First-principles data

Within DFT (r2SCAN), TaC on InGaP2 (110) is found to have a γ_int of 1.04 J/m2. Within r²SCAN+rVV10 with HSE06 band edges, Aea2 Si2CN4 (100) covered by Im-3m Ir3Ge7 (110) (remark: this method failed a lab check: a barrier's change between two metals on one substrate) is found to have a barrier height ΦBn of 3.25 eV and a barrier height ΦBp of 2.52 eV. substitutional B on the Si site at the Mo(110)/4H-SiC(0001) interface (1.22×10¹⁴ cm⁻²) was studied in DFT (r2SCAN) (remark: a lone dopant may differ; an idealized interface; this method failed its lab check on Si and Ge), where its relative energy of the dopant on a bulk-like Si site in 4H-SiC, referenced to the main interface site equals 1.28 eV, its energy difference between the impurity on an Si site in the fifth atomic layer of 4H-SiC and at the main interface site, E_layer 5 − E_interface equals 0.94 eV, its relative energy of the substitutional impurity on the Si site in the third atomic layer of 4H-SiC, referenced to the main interface site equals 0.31 eV and its relative energy of the substitutional impurity on the Si site in the 1st atomic layer of 4H-SiC (main interface site = 0) equals 0.00 eV. Within HSE06+SOC, In0.5625Ga0.4375P/Si0.09375Ge0.90625 on Ge(110) is found to have a barrier height for holes going from In0.5625Ga0.4375P to Si0.09375Ge0.90625 of -0.915 eV, a calculated energy gap of In0.5625Ga0.4375P of 1.851 eV and a calculated energy gap of Si0.09375Ge0.90625 of 0.749 eV. Within r²SCAN+rVV10, P-3m1 CaMg2Sb2(0001) on R3m InSe(0001) is found to have a W_sep of 0.32 J/m2, a closest atomic contact across the interface of 3.05 Å and an interface dipole of -0.27 eV. Within r²SCAN with hybrid band edges, the Hf0.9Y0.1O1.67N0.19–4H-SiC interface (remark: a learned potential made the glass; this method failed a lab check: barrier for electrons) is found to have a barrier height for electrons going from 4H-SiC to Hf0.9Y0.1O1.67N0.19 of 0.719 eV. P-4m2 InGaSb2(100) [zincblende (110)] on Pnma LaFeO3(100) was studied in r²SCAN+rVV10 with HSE06 band edges, where its barrier height for holes going from InGaSb2 to LaFeO3 equals 2.68 eV and its barrier height for electrons going from LaFeO3 to InGaSb2 equals -0.86 eV. Within r²SCAN+rVV10 with HSE06 band edges, R3c BaB2O4(11-20) on P63/mmc LaSeF(0001) is found to have a barrier height for holes going from BaB2O4 to LaSeF of -2.69 eV and a barrier height for electrons going from LaSeF to BaB2O4 of 1.58 eV. Au(001) on BaO-ended BaZrO3(001) (cubic perovskite structure) was studied in r²SCAN+rVV10 with HSE06 band edges, where its barrier height ΦBn equals 2.34 eV. Within dielectric-dependent PBE0, the Hf0.9B0.1O1.95–Si interface (remark: a learned potential made the glass; this method failed its lab check) is found to have a calculated Eg,ins of 6.269 eV. Within r²SCAN with HSE06 band edges, NbN on AlGaN2(0001) (remark: this method failed its lab check) is found to have a barrier height ΦBn of 1.80 eV and a barrier height ΦBp of 2.38 eV. Within r²SCAN+rVV10, I4/mcm Ni2B (110)/P4/mmm TiAlN2 (001) [rock salt (100)] is found to have a W_sep of 3.49 J/m2, a closest atomic contact across the interface of 2.05 Å and a ΔΦ (Ni2B relative to TiAlN2) of 3.14 eV. Hf5Si3 on GaAs (110) was studied in DFT (r2SCAN), where its γ_int equals 0.35 J/m2. R3m MoS2(0001) on Pm-3m SrTiO3(100) was studied in r²SCAN+rVV10, where its W_sep equals 0.51 J/m2, its closest atomic contact across the interface equals 2.85 Å and its interface dipole equals -0.16 eV. Within DFT (r2SCAN), Hf5Ge3 on 4H-SiC (0001) is found to have a γ_int of 1.85 J/m2. Within r²SCAN+rVV10, P-1 HfZrO4 (001) [baddeleyite (001)]/Cmce Bi2TeO6 (010) is found to have a W_sep of 2.35 J/m2, a closest atomic contact across the interface of 2.09 Å and an interface dipole of -0.41 eV. P-4m2 AlInAs2(001) [zincblende (100)] on I-42d MgGeP2(001) was studied in r²SCAN+rVV10 with dielectric-dependent hybrid r²SCAN band edges (remark: not checked against measurements), where its barrier height for holes going from AlInAs2 to MgGeP2 equals 0.52 eV and its barrier height for electrons going from MgGeP2 to AlInAs2 equals -0.16 eV. Within r²SCAN+rVV10, P63/mmc La (0001)/P63/mmc VP (10-10) is found to have a W_sep of 2.78 J/m2, a closest atomic contact across the interface of 2.85 Å and a ΔΦ (La relative to VP) of -1.46 eV. Ir in Pt at 450 K was studied in DFT (r2SCAN), where its ΔG_seg (bulk → GB) equals -0.003 eV, its strongest segregation energy equals -0.129 eV and its volume increase per atom of solute in solid solution equals -1.123 Å3. fluorine substituting for oxygen at the Au(001)/β-Ga2O3(100) interface (2.83×10¹⁴ cm⁻²) was studied in DFT (r2SCAN) (remark: a lone dopant may differ; an idealized interface; this method failed its lab check on Si and Ge), where its n-type Schottky barrier height equals 0.10 eV and its p-type SBH equals 2.93 eV. Tm on AlGaAs2(110) was studied in DFT (r2SCAN), where its γ_int equals -2.80 J/m2. Within r²SCAN+rVV10, Pca21 HfO2 (100)/Im-3m Mo (100) (remark: an idealized interface; this method failed its lab check) is found to have a relaxed-ion A/C of the interface of -0.1 m²/F and an EOT increase with ions allowed to relax of 0.0 Å. Within r²SCAN+rVV10, Pm-3m LuPd(111) on C2/m As2Te3(100) (remark: this method failed a lab check: work of separation) is found to have a W_sep of 2.47 J/m2. Within DFT (r2SCAN), Hf2Ga3 on ZnO (10-10) is found to have a γ_int of -1.22 J/m2.